Simulation summary

formula & space group & case & method & remark & result \\
\hline
orthorhombic RhSi & Pnma & Br interstitial, host Si forced off its site and replaced there by Br, exposed to 1 bar HBr + 1 bar H$_{2}$, compound formation suppressed & r2SCAN+rVV10 on rescaled r2SCAN geometries & not checked against measurements; the lowest interstitial has a host atom off its site, which may take a high barrier to reach; the small cell strains the interstitial, raising its energy & log10 of the equilibrium concentration of dissolved Br in atoms per host atom at 100 °C -86.7; log10 of the equilibrium concentration of dissolved Br in atoms per host atom at 400 °C -50.3; log10 of the equilibrium concentration of dissolved Br in atoms per host atom at 800 °C -33.3 \\
gas-phase reaction WBr4I + HI → WBr3I2 + HBr & - & - & transition-state theory with Eckart tunneling on PBE0-D3(BJ)//ωB97X-D3(BJ) & the same calculation in ωB97M-V missed its lab check on rates; strong spin-orbit coupling is left out & decadic logarithm of the reaction rate constant in cm³ per molecule per second at 100 °C in the high-pressure limit -14.9; decadic logarithm of the reaction rate constant in cm³ per molecule per second at 200 °C in the high-pressure limit -14.7; decadic logarithm of the reaction rate constant in cm³ per molecule per second at 300 °C in the high-pressure limit -14.5; decadic logarithm of the reaction rate constant in cm³ per molecule per second at 400 °C in the high-pressure limit -14.4 \\
sphalerite-type CdTe & - & Nb replacing Cd & HSE & spin-orbit coupling matters here, and is left out; less sure for a partly filled d or f shell; a charge may not be stable & E(2+/1+) - E$_{VBM}$ 0.05 eV; E$_{CBM}$ - E(2+/1+) 1.53 eV \\
m-HfO$_{2}$ & - & N interstitial neighboring Sn replacing Hf, charge +2, spin 1/2, about C1 symmetry, nucleus: Hf with 7 O at 2.02 to 2.26 Å and 1 N at 2.94 Å, 2.94 Å from the atom with the most spin & r2SCAN on HSE06 geometries & - & spin density integrated over the atom's Voronoi cell 0.007 electrons \\
a Si vacancy with added H near the interface of SiO2 on Si0.75Ge0.25(001) strained to Si & - & 0.9 Å into the Si0.75Ge0.25 from interface 1 & TASK & one site in one model; shallow levels aren't counted; the passivant doesn't stay bonded at the defect; the defect moves or rebonds away from this site; includes a wider rearrangement of the stack & stable charge state q at E$_{F}$ = E$_{V}$ (Si$_{0.75}$Ge$_{0.25}$) 0.00 e; lowest-energy charge state with the Fermi level at the Si$_{0.75}$Ge$_{0.25}$ CBM -1 e \\
Pca2_1 Hf$_{0.5}$Zr$_{0.5}$O$_{2}$(111) ferroelectric capacitor with Pt(111) electrodes under short-circuit boundary conditions & - & 6 cation planes thick, ordered alloy, fcc Pt strained to fit the film, abrupt single-domain model, polarization counted from cubic fluorite, polarized from bottom to top, with one O vacancy just under cation plane 6 from the bottom (by its place in the cubic fluorite), on a site that is threefold in the bulk, one per 45 Å², neutral cell & RPBE on r2SCAN+rVV10 geometries & not checked against measurements; an electrode reconstructed; the vacancy moved to another sort of site, and these values are for that one & uncorrected E$_{vac}$ relative to O$_{2}$ at 0 K 2.10 eV \\
wurtzite AlN & - & Sc replacing Al neighboring Be replacing Al, charge 0, spin 1/2, about C1 symmetry, nucleus: Al with 4 N at 1.86 to 1.89 Å, 1.89 Å from the atom with the most spin & r2SCAN on HSE06 geometries & the isotropic part lacks core polarization & ²⁷Al Fermi contact coupling A$_{iso}$ -26.7 MHz; ²⁷Al dipolar hyperfine coupling b (A$_{∥}$ = a$_{iso}$ + 2b) 0.76 MHz \\
F⁻-induced Si–Si bond scission in the silicon model cluster Si(SiH$_{3}$)F$_{2}$–SiH$_{3}$ in water & - & with 6 extra explicit water molecules and 1 M etchant, via an associative route & ωB97M-V/SMD//B3LYP-D4 & this method missed its lab check & Gibbs free energy change ΔG from the free reactants to the 3rd intermediate (bond broken, central atom bearing a new group) at 25 °C 20.9 kJ/mol; relative Gibbs energy of TS4 (2 H transfers, 25 °C, separated reactants taken as zero) 21.6 kJ/mol; ΔG(separated reactants → product complex) at 25 °C -140.3 kJ/mol \\